First-principles data

1. NaYZn2Ga2 (space group P-3m1): SevenNet-l3i5 (machine-learned potential) ΔHf -0.3 eV per atom
2. CuNb2O6 (space group P4_2/mnm): r²SCAN ΔHf -2.4 eV per atom
3. Al2Ga2STe5 (space group Cm): r²SCAN ΔHf -0.5 eV per atom
4. Cs2IrCl4IBr (space group I4mm): GGA-PBEsol ΔHf -1.2 eV per atom